- AlGaO4Pb (P4/nbm): mTASK electron effective mass 0.43 m_e
- AlLaLuO6Y (R3): DFT (PBEsol) (remark: doubtful: two programs disagree under PBEsol) electron effective mass 0.82 m_e
- O4SiSr2 (P21/m): DFT (PBEsol) electron effective mass 0.44 m_e
- SrPbO3 (C2/m): DFT (PBEsol) electron effective mass 0.31 m_e
- BrCdCl2K (P4/mmm): HSE06 hybrid DFT electron effective mass 0.24 m_e
- F2Sr2Te2Zn (P-4m2): r2SCAN meta-GGA electron effective mass 0.26 m_e
- HgCdZn2Te4 (P-4m2): DFT (PBEsol) electron effective mass 0.04 m_e
- ITeTl3 (C2/m): r2SCAN+SOC electron effective mass 0.33 m_e
- C2CdMgN4 (R-3m), 1/1 superlattice: TASK electron effective mass 0.95 m_e
- Li2GaScO4 (P2/m): vdW-DF3-opt1 electron effective mass 0.49 m_e
- At2KLiSe6 (R3): r2SCAN meta-GGA electron effective mass 0.56 m_e
- AsBiFr4P4 (Fmm2): DFT (PBEsol) (remark: doubtful) electron effective mass 0.84 m_e
- Br4CsI2In2Y (P1): DFT-LDA electron effective mass 0.47 m_e
- Ga2In2S2SeTe (Cm): HLE17 electron effective mass 0.21 m_e
- BaCaClP (R3m): r2SCAN meta-GGA electron effective mass 0.51 m_e
- Ga2AlIn2As5 (R3m): HSE06 hybrid DFT electron effective mass 0.06 m_e
- Ag3Ga2InS6 (C2/m): DFT (PBEsol) (remark: doubtful: it relaxed to a cell whose proportions differ from the given one's by over 8%) electron effective mass 0.17 m_e
- Fr4S5Se (Cm): rMS-RPBEl electron effective mass 0.84 m_e
- AlInK2Te4 (I-42m): DFT-LDA electron effective mass 0.34 m_e
- GaKSi (P-6m2): r2SCAN meta-GGA (remark: doubtful) electron effective mass 0.50 m_e
- Ag2Ba2F2SeTe (P4mm): DFT (PBEsol) electron effective mass 0.27 m_e
- Al2C2Sr (P-3m1): LMBJ electron effective mass 0.41 m_e
- In3Al2PAs4 (R3m): r2SCAN meta-GGA electron effective mass 0.07 m_e
- AlBInSb3 (Pmn21): TASK electron effective mass 0.07 m_e